formula & case & functional & remark & lattice constant a [Å] & lattice constant b [Å] & lattice constant c [Å] & volume per formula unit [Å³] & largest deviation of a cell angle from 90° [degrees] \\
\hline
anatase-phase TiO2 in which 1 Lu and 1 Ta replace Ti atoms in a cell of 16 formula units & zero-stress geometry in Pm, lowest-energy atomic arrangement found, directions of the perfect anatase cell, taking a ≤ b & r2SCAN+rVV10 & not checked against measurements & 3.797 & 3.807 & 9.671 & 34.94 & 0.1 \\